the aqueous cleavage of the Si-O bond of Si(CH3)2(OH)-OSi(OH)3 (a cluster model of a low-k organosilicate) by HF (3 further explicit waters, etchant at 1 mol/L, associative path) was studied in ωB97M-V/SMD//B3LYP-D4 (remark: this method missed its lab check), where its gas-phase electronic energy component of the Gibbs free energy of activation at 25 °C equals 22.0 kJ/mol, its continuum solvation term of the activation Gibbs energy ΔG‡ at 25 °C equals -6.5 kJ/mol, its ΔZPE term of the free-energy barrier ΔG‡ at 25 °C equals 13.5 kJ/mol, its thermal contribution to the activation enthalpy (excluding zero-point energy) at 25 °C equals -4.2 kJ/mol and its entropic barrier −TΔS‡ at 25 °C equals 59.9 kJ/mol.

Within ωB97M-V/SMD//B3LYP-D4, the Ge(GeH3)3–OH + H3PO4 reaction in water (Ge–O cleavage, cluster model of Ge) (1 M etchant, 3 more waters treated explicitly, associative channel) (remark: this method missed its lab check; rough, as its top isn't a saddle) is found to have a gas-phase electronic energy component of the Gibbs free energy of activation at 25 °C of -30.1 kJ/mol, a continuum solvation term of the activation Gibbs energy ΔG‡ at 25 °C of 14.7 kJ/mol, a ΔZPE term of the free-energy barrier ΔG‡ at 25 °C of 7.2 kJ/mol, a thermal contribution to the activation enthalpy (excluding zero-point energy) at 25 °C of 0.7 kJ/mol and an entropic barrier −TΔS‡ at 25 °C of 56.6 kJ/mol.

the aqueous cleavage of the Si-O bond of Si(OSiH3)2(SiH3)-OSiH3 (a cluster model of silicon's native oxide) by F⁻ (1 M etchant, 3 more waters treated explicitly, associative channel) was studied in ωB97M-V/SMD//B3LYP-D4 (remark: this method missed its lab check), where its gas-phase electronic energy component of the Gibbs free energy of activation at 25 °C equals -92.7 kJ/mol, its continuum solvation term of the activation Gibbs energy ΔG‡ at 25 °C equals 76.9 kJ/mol, its ΔZPE term of the free-energy barrier ΔG‡ at 25 °C equals 14.9 kJ/mol, its thermal contribution to the activation enthalpy (excluding zero-point energy) at 25 °C equals -6.9 kJ/mol and its entropic barrier −TΔS‡ at 25 °C equals 76.3 kJ/mol.

Within ωB97M-V/SMD//B3LYP-D4, the aqueous cleavage of the Si-N bond of SiF2-NH in the ring SiF2NH(SiH2NH)2 (a cluster model of silicon nitride) by water (+3 explicit H2O, pure H2O, associative) (remark: this method missed its lab check; ωB97M-V's Si-N barriers are far below those from measured etch rates) is found to have a gas-phase electronic energy component of the Gibbs free energy of activation at 25 °C of 9.9 kJ/mol, a continuum solvation term of the activation Gibbs energy ΔG‡ at 25 °C of -8.1 kJ/mol, a ΔZPE term of the free-energy barrier ΔG‡ at 25 °C of 3.0 kJ/mol, a thermal contribution to the activation enthalpy (excluding zero-point energy) at 25 °C of -4.4 kJ/mol and an entropic barrier −TΔS‡ at 25 °C of 56.3 kJ/mol.

Within ωB97M-V/SMD//B3LYP-D4, the aqueous cleavage of the Si-N bond of Si(NHSiH3)3-NH2 (a cluster model of silicon nitride) by water (helped by H2SO4) (3 further explicit waters, etchant at 1 mol/L, its parts already together, associative path) (remark: this method missed its lab check; ωB97M-V's Si-N barriers are far below those from measured etch rates) is found to have a gas-phase electronic energy component of the Gibbs free energy of activation at 25 °C of 127.3 kJ/mol, a continuum solvation term of the activation Gibbs energy ΔG‡ at 25 °C of -109.5 kJ/mol, a ΔZPE term of the free-energy barrier ΔG‡ at 25 °C of 8.9 kJ/mol, a thermal contribution to the activation enthalpy (excluding zero-point energy) at 25 °C of -6.3 kJ/mol and an entropic barrier −TΔS‡ at 25 °C of 14.4 kJ/mol.

Within ωB97M-V/SMD//B3LYP-D4, H3PO4 attack on a Si(NH2)3-NHCH3 cluster representing SiCN with Si–N bond rupture in aqueous medium (1 M etchant, 3 more waters treated explicitly, associative channel) (remark: this method missed its lab check; probably overstates the barrier, as another protonated group would leave first; ωB97M-V's Si-N barriers are far below those from measured etch rates) is found to have a gas-phase electronic energy component of the Gibbs free energy of activation at 25 °C of 93.7 kJ/mol, a continuum solvation term of the activation Gibbs energy ΔG‡ at 25 °C of -38.8 kJ/mol, a ΔZPE term of the free-energy barrier ΔG‡ at 25 °C of -4.9 kJ/mol, a thermal contribution to the activation enthalpy (excluding zero-point energy) at 25 °C of 2.2 kJ/mol and an entropic barrier −TΔS‡ at 25 °C of -6.0 kJ/mol.

the aqueous cleavage of the Si-N bond of Si(NH2)3-NHSi(CH3)3 (a cluster model of SiCN) by F⁻ (3 further explicit waters, etchant at 1 mol/L, associative path) was studied in ωB97M-V/SMD//B3LYP-D4 (remark: this method missed its lab check; ωB97M-V's Si-N barriers are far below those from measured etch rates), where its gas-phase electronic energy component of the Gibbs free energy of activation at 25 °C equals 63.8 kJ/mol, its continuum solvation term of the activation Gibbs energy ΔG‡ at 25 °C equals -57.6 kJ/mol, its ΔZPE term of the free-energy barrier ΔG‡ at 25 °C equals 13.3 kJ/mol, its thermal contribution to the activation enthalpy (excluding zero-point energy) at 25 °C equals -5.7 kJ/mol and its entropic barrier −TΔS‡ at 25 °C equals 66.9 kJ/mol.

Within ωB97M-V/SMD//B3LYP-D4, the aqueous cleavage of the Ge-N bond of Ge(OH)3-NHGeH3 (a cluster model of germanium oxynitride) by acid hydrolysis with H3O⁺ (1 M etchant, 3 more waters treated explicitly, associative channel) (remark: this method missed its lab check) is found to have a gas-phase electronic energy component of the Gibbs free energy of activation at 25 °C of 66.5 kJ/mol, a continuum solvation term of the activation Gibbs energy ΔG‡ at 25 °C of -14.0 kJ/mol, a ΔZPE term of the free-energy barrier ΔG‡ at 25 °C of -6.5 kJ/mol, a thermal contribution to the activation enthalpy (excluding zero-point energy) at 25 °C of -3.2 kJ/mol and an entropic barrier −TΔS‡ at 25 °C of 5.3 kJ/mol.

the aqueous cleavage of the Al-O bond of Al(OH)F(H2O)-OAl(OH)2(H2O) (a cluster model of Al2O3) by water (3 further explicit waters, in pure water, hydrolysis) was studied in ωB97M-V/SMD//B3LYP-D4 (remark: this method missed its lab check; the metal has fewer neighbors than in many solids, so may react far more easily than its film; the metal may hold too few waters; ωB97M-V's barriers on metals are below measured ones; forms with a further bridge, which can be much lower, were left out), where its gas-phase electronic energy component of the Gibbs free energy of activation at 25 °C equals 78.9 kJ/mol, its continuum solvation term of the activation Gibbs energy ΔG‡ at 25 °C equals -33.4 kJ/mol, its ΔZPE term of the free-energy barrier ΔG‡ at 25 °C equals -7.7 kJ/mol, its thermal contribution to the activation enthalpy (excluding zero-point energy) at 25 °C equals -1.5 kJ/mol and its entropic barrier −TΔS‡ at 25 °C equals 1.9 kJ/mol.

the aqueous cleavage of the Si-O bond of Si(OH)3-OCH3 (a cluster model of deposited SiO2) by HF with H3O⁺ (reactants plus 3 explicit H2O, preformed etchant complex conc. 1 M, associative mechanism) was studied in ωB97M-V/SMD//B3LYP-D4 (remark: this method missed its lab check), where its gas-phase electronic energy component of the Gibbs free energy of activation at 25 °C equals -50.3 kJ/mol, its continuum solvation term of the activation Gibbs energy ΔG‡ at 25 °C equals 36.1 kJ/mol, its ΔZPE term of the free-energy barrier ΔG‡ at 25 °C equals 13.9 kJ/mol, its thermal contribution to the activation enthalpy (excluding zero-point energy) at 25 °C equals -2.7 kJ/mol and its entropic barrier −TΔS‡ at 25 °C equals 58.9 kJ/mol.

the aqueous cleavage of the Ga-N bond of Ga(OH)2(H2O)-NHGa(OH)2(H2O) (a cluster model of GaN) by H2O2 (keeping its O-O bond) (extra explicit waters: 3, etchant: 1 M, path: new group binds to the metal first) was studied in ωB97M-V/SMD//B3LYP-D4 (remark: this method missed its lab check; the metal has fewer neighbors than in many solids, so may react far more easily than its film; the metal may hold too few waters; ωB97M-V's barriers on metals are below measured ones; forms with a further bridge, which can be much lower, were left out), where its gas-phase electronic energy component of the Gibbs free energy of activation at 25 °C equals 46.1 kJ/mol, its continuum solvation term of the activation Gibbs energy ΔG‡ at 25 °C equals 26.1 kJ/mol, its ΔZPE term of the free-energy barrier ΔG‡ at 25 °C equals -5.0 kJ/mol, its thermal contribution to the activation enthalpy (excluding zero-point energy) at 25 °C equals -0.4 kJ/mol and its entropic barrier −TΔS‡ at 25 °C equals 1.6 kJ/mol.

Within ωB97M-V/SMD//B3LYP-D4, the cleavage of the Ge–Si bond by aqueous F⁻ in the Ge(OH)2F-SiH3 cluster model of SiGe (1 M etchant, 3 more waters treated explicitly, associative channel) (remark: this method missed its lab check; B3LYP-D4 and ωB97M-V disagree, so the saddle may be misplaced; ωB97M-V's barriers for Ge and SiGe are far above those from measured etch rates) is found to have a gas-phase electronic energy component of the Gibbs free energy of activation at 25 °C of -48.0 kJ/mol, a continuum solvation term of the activation Gibbs energy ΔG‡ at 25 °C of 135.9 kJ/mol, a ΔZPE term of the free-energy barrier ΔG‡ at 25 °C of 7.4 kJ/mol, a thermal contribution to the activation enthalpy (excluding zero-point energy) at 25 °C of -4.5 kJ/mol and an entropic barrier −TΔS‡ at 25 °C of 64.8 kJ/mol.

Within ωB97M-V/SMD//B3LYP-D4, In–As bond cleavage in In(OH)2(H2O)-AsH2 (a cluster model of InAs) by HF2⁻ in aqueous solution (extra explicit waters: 3, etchant: 1 M, path: new group binds to the metal first) (remark: this method missed its lab check; the metal has fewer neighbors than in many solids, so may react far more easily than its film; the metal may hold too few waters; ωB97M-V's barriers on metals are below measured ones) is found to have a gas-phase electronic energy component of the Gibbs free energy of activation at 25 °C of 148.3 kJ/mol, a continuum solvation term of the activation Gibbs energy ΔG‡ at 25 °C of -41.4 kJ/mol, a ΔZPE term of the free-energy barrier ΔG‡ at 25 °C of -13.3 kJ/mol, a thermal contribution to the activation enthalpy (excluding zero-point energy) at 25 °C of -2.5 kJ/mol and an entropic barrier −TΔS‡ at 25 °C of 6.9 kJ/mol.

Within ωB97M-V/SMD//B3LYP-D4, the aqueous cleavage of the Ta-O bond of TaO(OH)2-OTaO(OH)2 (a cluster model of Ta2O5) by HF2⁻ (3 further explicit waters, etchant at 1 mol/L, a path on which the metal first binds the new group) (remark: this method missed its lab check; rough, as its top isn't a saddle; the metal has fewer neighbors than in many solids, so may react far more easily than its film; the metal may hold too few waters; ωB97M-V's barriers on metals are below measured ones; forms with a further bridge, which can be much lower, were left out) is found to have a gas-phase electronic energy component of the Gibbs free energy of activation at 25 °C of 147.1 kJ/mol, a continuum solvation term of the activation Gibbs energy ΔG‡ at 25 °C of -60.3 kJ/mol, a ΔZPE term of the free-energy barrier ΔG‡ at 25 °C of 1.3 kJ/mol, a thermal contribution to the activation enthalpy (excluding zero-point energy) at 25 °C of -1.9 kJ/mol and an entropic barrier −TΔS‡ at 25 °C of 1.1 kJ/mol.

Within ωB97M-V/SMD//B3LYP-D4, the aqueous cleavage of the Sn-O bond of Sn(CH3)(OH)2-OSn(OH)2CH3 (a cluster model of a tin-oxo resist) by Cl⁻ (extra explicit waters: 3, etchant: 1 M, path: new group binds to the metal first) (remark: this method missed its lab check; the metal has fewer neighbors than in many solids, so may react far more easily than its film; the metal may hold too few waters; ωB97M-V's barriers on metals are below measured ones; forms with a further bridge, which can be much lower, were left out) is found to have a gas-phase electronic energy component of the Gibbs free energy of activation at 25 °C of 34.3 kJ/mol, a continuum solvation term of the activation Gibbs energy ΔG‡ at 25 °C of 7.7 kJ/mol, a ΔZPE term of the free-energy barrier ΔG‡ at 25 °C of -6.6 kJ/mol, a thermal contribution to the activation enthalpy (excluding zero-point energy) at 25 °C of 0.8 kJ/mol and an entropic barrier −TΔS‡ at 25 °C of -3.9 kJ/mol.

Within ωB97M-V/SMD//B3LYP-D4, the aqueous cleavage of the W-O bond of WO2(OH)-OWO2OH (a cluster model of WO3) by HCl (3 further explicit waters, etchant at 1 mol/L, its parts already together, a path on which the metal first binds the new group) (remark: this method missed its lab check; rough, as its top isn't a saddle; the metal has fewer neighbors than in many solids, so may react far more easily than its film; the metal may hold too few waters; ωB97M-V's barriers on metals are below measured ones; forms with a further bridge, which can be much lower, were left out) is found to have a gas-phase electronic energy component of the Gibbs free energy of activation at 25 °C of 0.1 kJ/mol, a continuum solvation term of the activation Gibbs energy ΔG‡ at 25 °C of 67.9 kJ/mol, a ΔZPE term of the free-energy barrier ΔG‡ at 25 °C of -8.0 kJ/mol, a thermal contribution to the activation enthalpy (excluding zero-point energy) at 25 °C of -0.3 kJ/mol and an entropic barrier −TΔS‡ at 25 °C of -2.9 kJ/mol.

the aqueous cleavage of the Si-O bond of SiF2-O in the ring SiF2O(SiH2O)3 (a cluster model of SiO2) by water (+3 explicit H2O, pure H2O, associative) was studied in ωB97M-V/SMD//B3LYP-D4 (remark: this method missed its lab check), where its gas-phase electronic energy component of the Gibbs free energy of activation at 25 °C equals 52.2 kJ/mol, its continuum solvation term of the activation Gibbs energy ΔG‡ at 25 °C equals -58.6 kJ/mol, its ΔZPE term of the free-energy barrier ΔG‡ at 25 °C equals 0.8 kJ/mol, its thermal contribution to the activation enthalpy (excluding zero-point energy) at 25 °C equals -2.2 kJ/mol and its entropic barrier −TΔS‡ at 25 °C equals 53.1 kJ/mol.

Within ωB97M-V/SMD//B3LYP-D4, water-induced Ge–Si bond scission in aqueous Ge(SiH3)(OH)2-SiH3 (a molecular model of SiGe) (+3 explicit H2O, pure H2O, associative) (remark: this method missed its lab check; ωB97M-V's barriers for Ge and SiGe are far above those from measured etch rates) is found to have a gas-phase electronic energy component of the Gibbs free energy of activation at 25 °C of 146.8 kJ/mol, a continuum solvation term of the activation Gibbs energy ΔG‡ at 25 °C of -37.1 kJ/mol, a ΔZPE term of the free-energy barrier ΔG‡ at 25 °C of 3.1 kJ/mol, a thermal contribution to the activation enthalpy (excluding zero-point energy) at 25 °C of -3.4 kJ/mol and an entropic barrier −TΔS‡ at 25 °C of 50.1 kJ/mol.

the aqueous cleavage of the Si-O bond of SiF3-OGe(OH)3 (a cluster model of SiGe's oxide) by water (helped by H3PO4) (1 M etchant, 3 more waters treated explicitly, associative channel) was studied in ωB97M-V/SMD//B3LYP-D4 (remark: this method missed its lab check), where its gas-phase electronic energy component of the Gibbs free energy of activation at 25 °C equals -41.7 kJ/mol, its continuum solvation term of the activation Gibbs energy ΔG‡ at 25 °C equals 5.2 kJ/mol, its ΔZPE term of the free-energy barrier ΔG‡ at 25 °C equals 11.7 kJ/mol, its thermal contribution to the activation enthalpy (excluding zero-point energy) at 25 °C equals -5.4 kJ/mol and its entropic barrier −TΔS‡ at 25 °C equals 71.5 kJ/mol.

Within ωB97M-V/SMD//B3LYP-D4, the hydrolysis of the Ge-H bond of Ge(SiH3)(OH)2-H (SiGe cluster model) in water (+3 explicit H2O, pure H2O, associative) (remark: this method missed its lab check; ωB97M-V's barriers for Ge and SiGe are far above those from measured etch rates) is found to have a gas-phase electronic energy component of the Gibbs free energy of activation at 25 °C of 81.8 kJ/mol, a continuum solvation term of the activation Gibbs energy ΔG‡ at 25 °C of 19.8 kJ/mol, a ΔZPE term of the free-energy barrier ΔG‡ at 25 °C of -5.8 kJ/mol, a thermal contribution to the activation enthalpy (excluding zero-point energy) at 25 °C of -2.9 kJ/mol and an entropic barrier −TΔS‡ at 25 °C of 48.9 kJ/mol.

the aqueous cleavage of the Si-N bond of Si(OH)3-NHSiH3 (a cluster model of silicon nitride) by HO2⁻ (keeping its O-O bond) (1 M etchant, 3 more waters treated explicitly, associative channel) was studied in ωB97M-V/SMD//B3LYP-D4 (remark: this method missed its lab check; ωB97M-V's Si-N barriers are far below those from measured etch rates), where its gas-phase electronic energy component of the Gibbs free energy of activation at 25 °C equals 37.2 kJ/mol, its continuum solvation term of the activation Gibbs energy ΔG‡ at 25 °C equals 8.6 kJ/mol, its ΔZPE term of the free-energy barrier ΔG‡ at 25 °C equals -2.5 kJ/mol, its thermal contribution to the activation enthalpy (excluding zero-point energy) at 25 °C equals -5.8 kJ/mol and its entropic barrier −TΔS‡ at 25 °C equals 14.4 kJ/mol.

NH2O⁻-mediated Si–N bond breaking in the Si(NH2)3-NHSiH3 cluster model of silicon nitride in water (1 M etchant, 3 more waters treated explicitly, associative channel) was studied in ωB97M-V/SMD//B3LYP-D4 (remark: this method missed its lab check; ωB97M-V's Si-N barriers are far below those from measured etch rates), where its gas-phase electronic energy component of the Gibbs free energy of activation at 25 °C equals -18.0 kJ/mol, its continuum solvation term of the activation Gibbs energy ΔG‡ at 25 °C equals 11.0 kJ/mol, its ΔZPE term of the free-energy barrier ΔG‡ at 25 °C equals 8.5 kJ/mol, its thermal contribution to the activation enthalpy (excluding zero-point energy) at 25 °C equals -4.5 kJ/mol and its entropic barrier −TΔS‡ at 25 °C equals 63.0 kJ/mol.

hydrolytic Si–O cleavage facilitated by aqueous H2PO4⁻ in a Si(OSiH3)2(OH)-OSiH3 cluster representing SiO2 (1 M etchant, 3 more waters treated explicitly, associative channel) was studied in ωB97M-V/SMD//B3LYP-D4 (remark: this method missed its lab check), where its gas-phase electronic energy component of the Gibbs free energy of activation at 25 °C equals -51.8 kJ/mol, its continuum solvation term of the activation Gibbs energy ΔG‡ at 25 °C equals 39.8 kJ/mol, its ΔZPE term of the free-energy barrier ΔG‡ at 25 °C equals 10.0 kJ/mol, its thermal contribution to the activation enthalpy (excluding zero-point energy) at 25 °C equals -2.2 kJ/mol and its entropic barrier −TΔS‡ at 25 °C equals 62.9 kJ/mol.

Si nitride Si-N bond cleavage by F⁻ (Si(NH2)3-NHSi(OH)3 cluster, water as solvent) (1 M etchant, 3 more waters treated explicitly, associative channel) was studied in ωB97M-V/SMD//B3LYP-D4 (remark: this method missed its lab check; ωB97M-V's Si-N barriers are far below those from measured etch rates), where its gas-phase electronic energy component of the Gibbs free energy of activation at 25 °C equals -83.8 kJ/mol, its continuum solvation term of the activation Gibbs energy ΔG‡ at 25 °C equals 57.1 kJ/mol, its ΔZPE term of the free-energy barrier ΔG‡ at 25 °C equals 14.4 kJ/mol, its thermal contribution to the activation enthalpy (excluding zero-point energy) at 25 °C equals -5.5 kJ/mol and its entropic barrier −TΔS‡ at 25 °C equals 67.8 kJ/mol.

Within ωB97M-V/SMD//B3LYP-D4, the cleavage of the Si–O bond by aqueous F⁻ in the Si(OSiH3)F2-OSiH3 cluster model of SiO2 (1 M etchant, 3 more waters treated explicitly, associative channel) (remark: this method missed its lab check) is found to have a gas-phase electronic energy component of the Gibbs free energy of activation at 25 °C of 106.6 kJ/mol, a continuum solvation term of the activation Gibbs energy ΔG‡ at 25 °C of -54.1 kJ/mol, a ΔZPE term of the free-energy barrier ΔG‡ at 25 °C of -8.6 kJ/mol, a thermal contribution to the activation enthalpy (excluding zero-point energy) at 25 °C of -8.5 kJ/mol and an entropic barrier −TΔS‡ at 25 °C of 21.4 kJ/mol.

Within ωB97M-V/SMD//B3LYP-D4, Si-H oxidation of Si(OH)3-H by CH3COOOH(aq) (1 M etchant, +3 explicit H2O, multi-step oxidation) (remark: this method missed its lab check; probably too high, as this functional overestimates saddles with a long O-O bond) is found to have a gas-phase electronic energy component of the Gibbs free energy of activation at 25 °C of 41.1 kJ/mol, a continuum solvation term of the activation Gibbs energy ΔG‡ at 25 °C of 5.2 kJ/mol, a ΔZPE term of the free-energy barrier ΔG‡ at 25 °C of 3.7 kJ/mol, a thermal contribution to the activation enthalpy (excluding zero-point energy) at 25 °C of -1.9 kJ/mol and an entropic barrier −TΔS‡ at 25 °C of 55.0 kJ/mol.

Within ωB97M-V/SMD//B3LYP-D4, the cleavage of the Si–O bond by aqueous F⁻ in the Si(OSiH3)3-OSiH3 cluster model of SiO2 (1 M etchant, 3 more waters treated explicitly, associative channel) (remark: this method missed its lab check) is found to have a gas-phase electronic energy component of the Gibbs free energy of activation at 25 °C of -79.5 kJ/mol, a continuum solvation term of the activation Gibbs energy ΔG‡ at 25 °C of 74.3 kJ/mol, a ΔZPE term of the free-energy barrier ΔG‡ at 25 °C of 14.2 kJ/mol, a thermal contribution to the activation enthalpy (excluding zero-point energy) at 25 °C of -6.8 kJ/mol and an entropic barrier −TΔS‡ at 25 °C of 77.0 kJ/mol.

Within ωB97M-V/SMD//B3LYP-D4, water attack on SiH3-F with Si–F bond rupture in aqueous media (+3 explicit H2O, pure H2O, associative) (remark: this method missed its lab check) is found to have a gas-phase electronic energy component of the Gibbs free energy of activation at 25 °C of 106.0 kJ/mol, a continuum solvation term of the activation Gibbs energy ΔG‡ at 25 °C of -85.2 kJ/mol, a ΔZPE term of the free-energy barrier ΔG‡ at 25 °C of 5.6 kJ/mol, a thermal contribution to the activation enthalpy (excluding zero-point energy) at 25 °C of -3.0 kJ/mol and an entropic barrier −TΔS‡ at 25 °C of 41.5 kJ/mol.

Within ωB97M-V/SMD//B3LYP-D4, Ge–H bond oxidation in Ge(GeH3)2(OH)-H (germanium cluster model) by aqueous H2O2 (one-step oxidation, [etchant] = 1 M, 3 extra explicit H2O) (remark: this method missed its lab check; B3LYP-D4 and ωB97M-V disagree, so the saddle may be misplaced; probably too high, as this functional overestimates saddles with a long O-O bond; ωB97M-V's barriers for Ge and SiGe are far above those from measured etch rates) is found to have a gas-phase electronic energy component of the Gibbs free energy of activation at 25 °C of 56.5 kJ/mol, a continuum solvation term of the activation Gibbs energy ΔG‡ at 25 °C of 47.2 kJ/mol, a ΔZPE term of the free-energy barrier ΔG‡ at 25 °C of -3.0 kJ/mol, a thermal contribution to the activation enthalpy (excluding zero-point energy) at 25 °C of 0.4 kJ/mol and an entropic barrier −TΔS‡ at 25 °C of 52.5 kJ/mol.

Within ωB97M-V/SMD//B3LYP-D4, the F⁻-assisted hydrolysis of the Si–Si bond in the silicon cluster model Si(SiH3)F2-SiH3 in aqueous solution (1 M etchant, 3 more waters treated explicitly, associative channel) (remark: this method missed its lab check) is found to have a gas-phase electronic energy component of the Gibbs free energy of activation at 25 °C of 61.4 kJ/mol, a continuum solvation term of the activation Gibbs energy ΔG‡ at 25 °C of 17.5 kJ/mol, a ΔZPE term of the free-energy barrier ΔG‡ at 25 °C of -11.4 kJ/mol, a thermal contribution to the activation enthalpy (excluding zero-point energy) at 25 °C of -4.4 kJ/mol and an entropic barrier −TΔS‡ at 25 °C of 6.9 kJ/mol.

Within ωB97M-V/SMD//B3LYP-D4, the aqueous oxidation of the Si-Ge bond of Si(GeH3)(OH)2-GeH3 (a cluster model of SiGe) by Cl2 (3 further explicit waters, etchant at 1 mol/L, one-step oxidation) (remark: this method missed its lab check; ωB97M-V's barriers for Ge and SiGe are far above those from measured etch rates) is found to have a gas-phase electronic energy component of the Gibbs free energy of activation at 25 °C of -6.6 kJ/mol, a continuum solvation term of the activation Gibbs energy ΔG‡ at 25 °C of 18.4 kJ/mol, a ΔZPE term of the free-energy barrier ΔG‡ at 25 °C of 7.7 kJ/mol, a thermal contribution to the activation enthalpy (excluding zero-point energy) at 25 °C of -1.8 kJ/mol and an entropic barrier −TΔS‡ at 25 °C of 60.2 kJ/mol.

Within ωB97M-V/SMD//B3LYP-D4, the aqueous cleavage of the Ge-Ge bond of GeH3-GeH3 (a cluster model of germanium) by HF2⁻ (3 further explicit waters, etchant at 1 mol/L, direct path with no adduct) (remark: this method missed its lab check; rough, as its top isn't a saddle; ωB97M-V's barriers for Ge and SiGe are far above those from measured etch rates) is found to have a gas-phase electronic energy component of the Gibbs free energy of activation at 25 °C of 55.8 kJ/mol, a continuum solvation term of the activation Gibbs energy ΔG‡ at 25 °C of 44.8 kJ/mol, a ΔZPE term of the free-energy barrier ΔG‡ at 25 °C of 1.0 kJ/mol, a thermal contribution to the activation enthalpy (excluding zero-point energy) at 25 °C of 3.9 kJ/mol and an entropic barrier −TΔS‡ at 25 °C of 39.6 kJ/mol.